DFT results

* N on O's site near the interface of amorphous HfO2 on amorphous InGaZn4O7, 6.7 Å into the amorphous InGaZn4O7 from interface 1: r²SCAN (remark: one site in one model; shallow levels aren't counted; includes a wider rearrangement of the stack; a more oxidized form may be more stable; its depth differs with its charge) stable charge state at the VBM of amorphous InGaZn4O7 5 e
* extra O atom at an interstitial site near the amorphous Al2O3/amorphous InGaZn4O7 interface, z = 0.3 Å into a-Al2O3 (z = 0 at interface 2), nearest bonded atoms 3 Al at q = 0 and 3 Al at q = -2: HISS (remark: one site in one model; shallow levels aren't counted; the defect moves or rebonds away from this site) stable charge state at the VBM of amorphous InGaZn4O7 0.00 e, stable charge state at the CBM of amorphous InGaZn4O7 -2 e